Compound, System, Functional, Remark, Result
aqueous cleavage of the B-O bond of [B(OH)F2-OSiH3]⁻ (a cluster model of borosilicate glass) by F⁻, "3 more waters included explicitly, 1 mol dm⁻³ etchant, proceeds dissociatively", PBE0-D3(BJ)/SMD//B3LYP-D4, this method missed its lab check; continuum solvation is poor at so high a charge, "Gibbs energy barrier at 25 °C (largest rise from the reactants or any minimum reached first) 121.2 kJ/mol; log10 of the Eyring rate per bond in s⁻¹ (25 °C, 1 mol/L of etchant) -8.4"
aqueous cleavage of the Si-O bond of Si(OH)3-OAl(OH)3⁻ (a cluster model of a silicate of Al) by acid hydrolysis with H3O⁺, "3 additional explicit H₂O, etchant at 1 mol L⁻¹, associative reaction path", ωB97M-V/C-PCM//B3LYP-D4, "this method missed its lab check; the metal has fewer neighbors than in many solids, so may react far more easily than its film; the metal may hold too few waters; forms with a further bridge, which can be much lower, were left out", "Gibbs energy barrier at 25 °C (largest rise from the reactants or any minimum reached first) 88.5 kJ/mol; log10 of the Eyring rate per bond in s⁻¹ (25 °C, 1 mol/L of etchant) -2.7"
aqueous oxidation of the Si-Si bond of SiF-Si across the dimer of a nine-atom cage cut from Si(100) and capped with H (a cluster model of silicon) by peracetic acid, "3 more waters included explicitly, 1 mol dm⁻³ etchant, oxidation proceeds stepwise", PBE0-D3(BJ)/SMD//B3LYP-D4, this method missed its lab check, "Gibbs energy barrier at 25 °C (largest rise from the reactants or any minimum reached first) 66.6 kJ/mol; log10 of the Eyring rate per bond in s⁻¹ (25 °C, 1 mol/L of etchant) 1.1"
Ge-Sn bond breaking by HF(aq) in GeSn modeled as a GeH3-SnH3 cluster, "with 3 extra explicit water molecules and 1 M etchant, via a direct route with no adduct, other than the lowest route identified", LC-ωPBE-D3(BJ)/SMD//B3LYP-D4, "this method missed its lab check; rough, as a constrained structure stands in for a saddle", Gibbs energy barrier at 25 °C (largest rise from the reactants or any minimum reached first) 167.0 kJ/mol
aqueous Si–N hydrolysis of the Si(NH2)(OH)2-N(SiH3)2 cluster model of SiN_x with water as the attacking species, "associative mechanism, in pure water, 3 extra water molecules treated explicitly", ωB97M-V/SMD//B3LYP-D4, this method missed its lab check; ωB97M-V's Si-N barriers are far below those from measured etch rates, "Gibbs energy barrier at 25 °C (largest rise from the reactants or any minimum reached first) 64.9 kJ/mol; log10 of the Eyring rate per bond in s⁻¹ (25 °C, in pure water) 1.4"
aqueous cleavage of the Sn-O bond of Sn(OH)3-OSn(OH)2CH3 (a cluster model of a tin-oxo resist) by F⁻, "microsolvated by 3 extra waters, 1 mol/L etchant, metal binds the entering ligand first", ωB97M-V/C-PCM//B3LYP-D4, "this method missed its lab check; the metal has fewer neighbors than in many solids, so may react far more easily than its film; the metal may hold too few waters; ωB97M-V's barriers on metals are below measured ones; forms with a further bridge, which can be much lower, were left out", "Gibbs energy barrier at 25 °C (largest rise from the reactants or any minimum reached first) 52.9 kJ/mol; log10 of the Eyring rate per bond in s⁻¹ (25 °C, 1 mol/L of etchant) 3.5"
cleavage of the Si–Cl bond in Si(SiH3)3–Cl (a cluster model of halogen-etched silicon) by NH3 in aqueous solution, "3 additional explicit H₂O, etchant at 1 mol L⁻¹, associative reaction path", ωB97M-V/SMD//B3LYP-D4, "this method missed its lab check; rough, as its top isn't a saddle", "Gibbs energy barrier at 25 °C (largest rise from the reactants or any minimum reached first) 46.8 kJ/mol; log10 of the Eyring rate per bond in s⁻¹ (25 °C, 1 mol/L of etchant) 4.6; log10 of the second-order Eyring rate constant per bond in L mol⁻¹ s⁻¹ (25 °C, dilute limit) 4.6"
"aqueous-phase HF2⁻-induced Zn–O cleavage of Zn(OH)(H2O)2–OIn(OH)2(H2O) (a cluster representing an oxide of In, Ga, Zn or Sn, such as IGZO or ITO)", "1 M etchant, 3 extra explicit solvent waters, competing path to the lowest found, bond from metal to incoming group forms first", ωB97M-V/SMD//B3LYP-D4, "this method missed its lab check; the metal has fewer neighbors than in many solids, so may react far more easily than its film; the metal may hold too few waters; ωB97M-V's barriers on metals are below measured ones; forms with a further bridge, which can be much lower, were left out", Gibbs energy barrier at 25 °C (largest rise from the reactants or any minimum reached first) 43.3 kJ/mol